Computed values

| Compound | Theory | Remark | Energy of formation from CH4(g) and H2(g) [eV] |
|---|---|---|---|
| cyclo[C(CH(CH3)2)CH2CH2CH(CH3)CHCH] adsorbed on Ru(10-15) | optB88-vdW//rev-vdW-DF2 | the same calculation in rev-vdW-DF2 missed its lab check | 5.22 |